2H-Si<sub>0.5</sub>Ge<sub>0.5</sub> / GGA-PBE / hole mass (harmonic mean over directions) 0.171 m_e
LiNCO (space group R3m) / LDA (remark: doubtful) / hole mass (harmonic mean over directions) 1.868 m_e
In<sub>2</sub>ScN<sub>3</sub> (space group P-3m1) / GGA-PBEsol / hole mass (harmonic mean over directions) 0.402 m_e / shear modulus (Hill average) 110.0 GPa / Young's modulus (Hill average) 276.7 GPa / elastic constant C11 366.9 GPa / elastic constant C12 113.2 GPa
tetragonal strontium molybdate / GGA-PBE / hole mass (harmonic mean over directions) 2.791 m_e
tetragonal GaNaTe2 (space group I-42d) / PBEsol+D3(BJ) / hole mass (harmonic mean over directions) 0.365 m_e
zinc-blende cadmium telluride (space group F-43m), (001) in-plane biaxial strain of +1.2% / GGA-PBE / hole mass (harmonic mean over directions) 0.124 m_e / energy relative to the unstrained cell 1.204 meV/atom / mean in-plane stress, positive in tension 0.441 GPa [lab value: unstrained CdTe (zincblende, F-43m): hole mass = 0.66 m_e (77 K)]
wurtzite aluminum nitride (space group P6<sub>3</sub>mc) / LDA / hole mass (harmonic mean over directions) 0.683 m_e
BaCdF<sub>4</sub> (space group P4/mmm) / GLLB-SC (remark: doubtful) / hole mass (harmonic mean over directions) 2.042 m_e
zinc-blende ZnSe (space group F-43m), +0.75% biaxial strain in the (001) plane / mBJ / hole mass (harmonic mean over directions) 0.397 m_e [lab value: unstrained ZnSe (zincblende, F-43m): hole mass = 0.6 m_e (300 K)]
ordered Na<sub>0.25</sub>Li<sub>1.75</sub>Se (space group P-43m) / GGA-PBEsol / hole mass (harmonic mean over directions) 0.615 m_e / shear modulus (Hill average) 22.27 GPa / Young's modulus (Hill average) 54.84 GPa / highest zone-centre vibration of the computed cell 434.6 cm⁻¹ / energy of mixing from Li2Se and Na2Se in the Fm-3m structure 23.63 meV/atom / Poisson's ratio (Hill average) 0.231
ilmenite-type magnesium metagermanate, 12 GPa / GLLB-SC (remark: doubtful) / hole mass (harmonic mean over directions) 2.208 m_e
magnesium telluride (space group Cmc2<sub>1</sub>) / vdW-DF-C09 / hole mass (harmonic mean over directions) 0.460 m_e
HfSiC<sub>2</sub> (space group R3m), (0001) in-plane biaxial strain of -1.2% / r²SCAN (remark: doubtful) / hole mass (harmonic mean over directions) 1.246 m_e
stishovite (silica) / LDA / hole mass (harmonic mean over directions) 1.203 m_e
ordered SrTe<sub>0.25</sub>S<sub>0.75</sub> (space group Pm-3m) / PBE+D3(BJ) / hole mass (harmonic mean over directions) 0.395 m_e
ordered Sc<sub>0.5</sub>In<sub>0.5</sub>N (space group R-3m) / GGA-PBEsol / hole mass (harmonic mean over directions) 0.402 m_e / shear modulus (Hill average) 110.2 GPa / Young's modulus (Hill average) 278.5 GPa / elastic constant C11 384.6 GPa / elastic constant C12 114.1 GPa
B2AsSb (space group R3m), at 8 GPa / GGA-PBEsol / hole mass (harmonic mean over directions) 0.229 m_e
NaAsCO (space group R3m) / GGA-PBE (remark: doubtful: it relaxed to a cell whose proportions differ from the given one's by over 8%) / hole mass (harmonic mean over directions) 1.593 m_e
ordered Sn<sub>0.5</sub>Si<sub>0.5</sub>O<sub>2</sub> (space group I-4), under uniaxial strain of -3.6% in the [001] direction, other dimensions fixed / GGA-PBEsol (remark: doubtful) / hole mass (harmonic mean over directions) 3.950 m_e
InGaN2 (space group P3m1), -1.2% biaxial strain in the (0001) plane / GLLB-SC / hole mass (harmonic mean over directions) 0.301 m_e
zinc-blende boron arsenide, +3% equibiaxial strain in (001), other strain components zero / GFN1-xTB (tight binding) / hole mass (harmonic mean over directions) 0.192 m_e / energy relative to the unstrained cell 25.77 meV/atom / mean in-plane stress, positive in tension 9.784 GPa
rorisite (CaFCl), (001) in-plane biaxial strain of +1.5% / r²SCAN (remark: doubtful) / hole mass (harmonic mean over directions) 1.712 m_e
lanthanum oxychloride (space group P4/nmm), 3 GPa / GGA-PBEsol (remark: doubtful) / hole mass (harmonic mean over directions) 1.435 m_e
MgZnO2 (space group P-6m2), -3% biaxial strain in the (0001) plane / GGA-PBEsol / hole mass (harmonic mean over directions) 1.000 m_e / shear modulus (Hill average) 47.00 GPa / Young's modulus (Hill average) 128.4 GPa / elastic constant C11 251.9 GPa / elastic constant C12 205.5 GPa
K<sub>3</sub>AgBr<sub>4</sub> (space group Pm-3m) / GGA-PBEsol (remark: doubtful) / hole mass (harmonic mean over directions) 0.843 m_e
cadmium germanium nitride (space group R-3m) / GGA-PBEsol / hole mass (harmonic mean over directions) 0.587 m_e / shear modulus (Hill average) 82.65 GPa / Young's modulus (Hill average) 216.4 GPa / elastic constant C11 354.0 GPa / elastic constant C12 119.2 GPa
ScInGaN<sub>3</sub> (space group P3m1) / r²SCAN (remark: doubtful) / hole mass (harmonic mean over directions) 0.674 m_e
BaAlGeH (space group P3m1), (0001) in-plane biaxial strain of +2% / BLYP / hole mass (harmonic mean over directions) 0.205 m_e / energy relative to the unstrained cell 6.145 meV/atom / mean in-plane stress, positive in tension 2.036 GPa
scandium chloride (space group Pm-3m) / r²SCAN (remark: doubtful) / hole mass (harmonic mean over directions) 1.668 m_e
zinc-blende aluminum arsenide (space group F-43m) / WC / hole mass (harmonic mean over directions) 0.229 m_e
K<sub>2</sub>PdC<sub>2</sub> (space group P-3m1), uniaxial strain ε = +1.5% along [0001] / AM05 (remark: doubtful) / hole mass (harmonic mean over directions) 0.801 m_e
zinc-blende ZnS / GGA-PBE / hole mass (harmonic mean over directions) 0.364 m_e [lab value: hole mass = 0.59 m_e (zincblende, 300 K)]